F⁻ + NiF2⁺ ion-pair channel of gas-phase NiF3 under electron impact; PBE0-D3(BJ)//ωB97X-D3(BJ) (remark: not checked against measurements); thermochemical threshold at 0 K: 10.69 eV
IrI2⁺ + I + 2e⁻ channel in electron ionization of gaseous IrI3; PBE0-D3(BJ)//ωB97X-D3(BJ) (remark: not checked against measurements; includes a large, rough spin-orbit shift; a ground state's spin is unsure); thermochemical threshold at 0 K: 10.43 eV
the gas-phase ion-pair formation e⁻ + GeMe3(OtBu) → GeMe2(OtBu)⁺ + CH3⁻ + e⁻; PBE0-D3(BJ)//ωB97X-D3(BJ) (remark: not checked against measurements); thermochemical threshold at 0 K: 9.45 eV
the gas-phase dissociative electron attachment e⁻ + (CF3)2CO → CF3CO⁻ + CF3, parent molecule: hexafluoroacetone; ωB97M-V//ωB97X-D3(BJ) (remark: not checked against measurements); thermochemical threshold at 0 K: 1.94 eV